DFT results

subsurface interstitial H in the ferromagnetic Co(0001) slab, adsorbate density 10.5 H nm⁻² (5/cell), lowest-energy position of the weakest-bound atom for depths from 2.15 to 4.3 Å, remaining adsorbates on the surface by rev-vdW-DF2 => vibrational wavenumber of H in the frozen host (lowest of its three modes) 928 1/cm, H vibrational frequency (second highest of three modes, frozen lattice) 953 1/cm, vibrational wavenumber of H in the frozen host (highest of its three modes) 963 1/cm